{"formula": "Co4Pd", "sg": "R-3m", "case": "(10-11) surface, 8.8 Å film", "xc": "optB88-vdW", "remark": "doubtful: it includes the strain energy of another functional's geometry", "surface formation energy [J/m2]": 2.46}
{"formula": "trigonal In₂Al₆AsSb₇", "sg": "#156", "case": "neutral Sb antisite on the In site (Sb_In) (next to 3 As and 1 Sb), 48-atom cell, from the pure elements", "xc": "LDA", "remark": "doubtful: it includes the strain energy of another functional's geometry", "formation energy E_f [eV]": 1.41}
{"formula": "orthorhombic Sc₃RhGaAl₂Ge₂", "sg": "#38", "xc": "HSE12", "calculated VBM–CBM gap [eV]": 0.00}
{"formula": "hexagonal NpPd₃", "sg": "#194", "case": "(0001) facet, 21.3 Å film", "xc": "MACE-MPA-0 (machine-learned potential)", "surface formation energy [J/m2]": 1.13}
{"formula": "orthorhombic Y₁₅ScSi₁₆", "sg": "#42", "xc": "r2SCAN", "DOS near EF (about ±0.4 eV) [states/eV per atom]": 0.492}
{"formula": "orthorhombic Mg₂SbPO₆", "sg": "#63", "xc": "SOGGA11", "CBM effective mass [m_0]": 1.14}
{"formula": "monoclinic Ru₄Ag₂Cu₅Ni", "sg": "#8", "xc": "r2SCAN", "remark": "doubtful: it includes the strain energy of another functional's geometry", "formation energy from the elements [eV atom⁻¹]": 0.46}
{"formula": "tetragonal MgNbPt₂", "sg": "#123", "case": "(110) facet, 10.1 Å film", "xc": "r²SCAN+SOC", "remark": "doubtful: it includes the strain energy of another functional's geometry", "surface formation energy [J/m2]": 2.05}
{"formula": "2H-tin disulfide", "case": "Co at the Sn position (Co_Sn), 1 in 9", "xc": "r²SCAN+rVV10", "ΔE_sub [eV]": 1.29}
{"formula": "monoclinic Rh₂AgAuP₄O₁₆", "sg": "#12", "xc": "BEEF-vdW", "magnetization M [μB per atom]": 0.00}
{"formula": "NiAl", "sg": "P-3m1", "case": "neutral Al-on-Ni antisite (next to 3 Al and 9 Ni), 54-atom cell, Al-rich", "xc": "PBEsol", "formation energy E_f [eV]": -1.20}
{"formula": "PbSnSe2", "sg": "R-3m", "case": "Br substituting for Se (next to 6 Pb), 1 in 16", "xc": "PBEsol", "ΔE_sub [eV]": 0.01}
{"formula": "monoclinic Y₃Te₂S₂", "sg": "#12", "case": "(001) facet, 14.4 Å film", "xc": "r²SCAN+rVV10", "calculated VBM–CBM gap [eV]": 0.00}
{"formula": "monoclinic Ba₂Mg₄Te₅S", "sg": "#5", "xc": "PBEsol", "V/N [A^3/atom]": 30.5}
{"formula": "Zr2AuB2", "sg": "Cmmm", "xc": "optB88-vdW", "remark": "doubtful: it includes the strain energy of another functional's geometry", "formation energy from the elements [eV atom⁻¹]": -0.79}
{"formula": "Na2TlAs", "sg": "P21/m", "case": "neutral Na-on-Tl antisite, 32-atom cell", "xc": "HSE06", "calculated largest eigenvalue gap in the neighborhood of the Fermi level [eV]": 0.714, "calculated highest occupied to lowest unoccupied eigenvalue gap [eV]": 0.714}